HSE run on Ga3P2Sb [Cm] finished: volume = 23.0 Å3/atom
r²SCAN run on cubic CuZnGe [#216] finished: volume = 15.5 Å3/atom
HSE run on tetragonal Rb2NaNbSe4 [#121] finished: volume = 33.0 Å3/atom
r²SCAN run on monoclinic Ti2Bi5O12 [#12] finished: volume = 14.0 Å3/atom
GGA-PBEsol run on monoclinic CsAg2Cl2I [#11] finished: volume = 31.7 Å3/atom
r²SCAN+SOC run on tetragonal TaP [#109] finished: volume = 15.7 Å3/atom
N12 run on AgZnBi [C2/m] (remark: doubtful) finished: volume = 21.9 Å3/atom
PET-OMat-S (machine-learned potential) run on tetragonal Si3Ge2Sn [#119], -2.4% uniaxial strain along [001] finished: volume = 23.5 Å3/atom